{"formula": "Ni2F5", "sg": "C2/c", "xc": "GGA-PBEsol", "average volume per atom [Å³/atom]": 10.5}
{"formula": "UPtIn", "sg": "P-62m", "xc": "LDA", "average volume per atom [Å³/atom]": 20.4}